First-principles data

Fe4ZnGa intermetallic (C2/m) was studied in optB88-vdW, where its computed band gap equals 0.00 eV.
Within DFT (r2SCAN), a (110) slab of titanium ruthenium iron germanide (TiRuFeGe) (F-43m) (4.2 Å film) (remark: doubtful) is found to have a mean distance to the nearest neighbour of 2.467 Å, a distance between the film's outermost nuclei of 2.373 Å and a shortest distance between two atoms of 2.428 Å.
Within TPSS, a neutral P vacancy defect (site 1 of 2) in Al3 As1 P1 Sb1 (P1) (48-atom cell) is found to have a net spin moment of the cell of 1 μB and a largest spin moment on one atom of 0.122 μB.
Within r2SCAN+D4, a neutral native O interstitial in copper zinc oxide (Cu5ZnO8) (F-43m) (28-atom cell) is found to have a density of states within about 0.4 eV of the Fermi level of 0.373 states/eV per atom, a spin polarisation near the Fermi level of 18.95 %, a net spin moment of the cell of 14.22 μB and a largest spin moment on one atom of 0.966 μB.
The (110) surface of Na4GaI5 (C2/m) (8.6 Å film) was studied in HISS, where its ionization energy equals 6.16 eV.
Within DFT-PBEsol, a (010) slab of Rh2CoCu2Al5 intermetallic (Amm2) (4.2 Å film) is found to have a work function of 4.76 eV.
A neutral Al-on-Cr antisite in TiCrAlC (P-6m2) (32-atom cell) was studied in DFT-PBEsol, where its density of states within about 0.4 eV of the Fermi level equals 0.622 states/eV per atom, its spin polarisation near the Fermi level equals 2.38 %, its net spin moment of the cell equals 1.74 μB and its largest spin moment on one atom equals 0.439 μB.
A substitutional Al impurity at the Ga site in ScCu9Ga2 intermetallic (R-3m) (1 in 8) was studied in DFT-PBEsol, where its substitution energy equals -0.34 eV.
Within DFT-PBEsol, Sn substituting for Sb (site 4 of 4) in Ga2AlPSb2 (P1) (1 in 12) is found to have a computed gap between filled and empty levels of 0.000 eV.
Within MACE-MPA-0 (machine-learned potential), MgScTi4Co6 intermetallic (I4/mmm) is found to have a shear modulus (Hill average) of 59.59 GPa, a Young's modulus (Hill average) of 156.2 GPa, a highest zone-centre vibration of the computed cell of 304.5 cm⁻¹, an energy of mixing from ScTi2Co3 and MgTi2Co3 in the P4/mmm structure of -9.866 meV/atom, a Poisson's ratio (Hill average) of 0.311 and a longitudinal speed of sound in a polycrystal of 5.906 km/s.
Within DFT-PBEsol, a (11-20) slab of hafnium tantalum gallium carbide (HfTaGaC) (P-3m1) (7.9 Å film) is found to have a surface energy of 2.71 J/m2.
Within vdW-DF2, the (110) surface of HfZrCoNi (Amm2) (6.3 Å film) is found to have a density of states within about 0.2 eV of the Fermi level of 0.948 states/eV per atom.
Within DFT (r2SCAN), lithium niobate-type MgTiO3 (11-20) (5.1 Å film) is found to have an ionization energy of 6.95 eV.
Within SevenNet-l3i5 (machine-learned potential), lithium zinc silicide (Li2ZnSi) (F-43m) is found to have an energy of formation of -0.25 eV/atom.
The (10-10) surface of Ca2MgAg3 (P-3m1) (8.7 Å film) was studied in PET-OMAD-S (machine-learned potential), where its surface energy equals 0.74 J/m2.
Within hybrid DFT (HSE06), a substitutional O impurity at the N site (site 1 of 6) in ordered In0.625Al0.375N (Pm) (1 in 16) is found to have a substitution energy of -1.80 eV.
A neutral F vacancy (site 1 of 3) in KFeAgF6 (C2) (27-atom cell) was studied in B3LYP, where its computed widest gap near the Fermi level equals 2.170 eV, its computed gap between filled and empty levels equals 2.170 eV, its net spin moment of the cell equals 13 μB and its largest spin moment on one atom equals 4.159 μB.
MgAl3Sc2Cd2 intermetallic (Immm) was studied in DFT (r2SCAN), where its density equals 4.518 g/cm³, its mean distance to the nearest neighbour equals 2.940 Å, its lattice constant a equals 4.273 Å, its lattice constant b equals 4.343 Å, its lattice constant c equals 16.64 Å and its mean distance from Mg to its 14 nearest neighbours equals 3.160 Å.
A (110) slab of ScPt5Zn4 intermetallic (P4/mmm) (4.1 Å film) was studied in r2SCAN+SOC, where its work function equals 4.55 eV.
Within DFT-PBEsol, thallium chromium selenide (TlCr3Se5) (P-1) is found to have a density of states within about 0.4 eV of the Fermi level of 0.258 states/eV per atom, a spin polarisation near the Fermi level of 64.93 % and a largest spin moment on one atom of 2.895 μB.
ordered In0.375Ga0.625Sb (Pmm2) was studied in hybrid DFT (HSE06), where its computed widest gap near the Fermi level equals 0.348 eV and its computed gap between filled and empty levels equals 0.348 eV.
Within DFT-PBEsol, a (100) slab of Pd2Au8Al intermetallic (C2/m) (6.9 Å film) is found to have a surface energy of 1.45 J/m2.
A (110) slab of Ti2NbIn intermetallic (Fm-3m) (9.2 Å film) was studied in MS-PBEl, where its work function equals 4.22 eV.
Neutral Sb on the Ga site (site 2 of 3) in ordered GaAs0.8Sb0.2 (I-4m2) (30-atom cell, from the pure elements) was studied in SevenNet-l3i5 (machine-learned potential), where its defect formation energy equals 1.44 eV.